ordered In0.2Sc0.6Al0.2N in Cm, #8 / r²SCAN / orientationally averaged effective hole mass (harmonic average) 0.642 m₀